SCAN predicts that Hf2BTe (R-3m) has a calculated band gap of 0.00 eV.
DFT (PBEsol) predicts that RuTaK2O6 (Fm-3m) (remark: not the ground state) has a density of states within about 0.2 eV of the Fermi level of 0.445 states/eV per atom, a spin polarisation near the Fermi level of 22.29 % and a largest spin moment on one atom of 0.829 μB.
r2SCAN+rVV10 predicts that AuKO2 (C2/m) has a hole mass (harmonic mean over directions) of 1.625 m_e and a median energy of the optical transitions of 6.380 eV.
GAM predicts that Li2KRbTe2 (P4mm) has a shear modulus (Hill average) of 10.25 GPa, a Young's modulus (Hill average) of 25.57 GPa, an elastic constant C11 of 32.88 GPa, an elastic constant C12 of 9.04 GPa and an elastic constant C13 of 10.82 GPa.
WC gives W2TaNbSi2 (Fmm2) a density of states within about 0.2 eV of the Fermi level of 0.768 states/eV per atom.
r2SCAN meta-GGA gives ScLaNa2SeS3 (Pm) ((010) in-plane biaxial strain of -1%) a static dielectric constant of 16.6.
HSE06 hybrid DFT predicts that AgYCaSSe2 (Cmcm) has a calculated band gap of 2.27 eV.
MACE-MPA-0 (machine-learned potential) gives ZrGd3O (P-4m2) (-1.5% uniaxial deformation along [001]) a highest zone-centre vibration of the computed cell of 363.2 cm⁻¹, an energy relative to the unstrained cell of 1.641 meV/atom and a uniaxial stress, positive in tension of -1.531 GPa.
DFT (PBEsol) gives Ga4AlP5 (Imm2) a mean electronic relative permittivity of 10.12 and a long-wavelength refractive index (mean over directions) of 3.181.
DFT (PBEsol) predicts that Rh2InSi (P4/mmm) (fixed MgRh2Si cell) has a resistivity times mean free path, ρλ (in the basal plane) of 12.28 10⁻¹⁶ Ω m² and a resistivity times mean free path, ρλ (along c) of 11.40 10⁻¹⁶ Ω m².
DFT-LDA predicts that TiCu4Te4 (I-42m) has a calculated band gap of 0.90 eV.
DFT (PBEsol) predicts that AsGaO2S (P4mm) has a calculated smallest direct gap of 2.088 eV.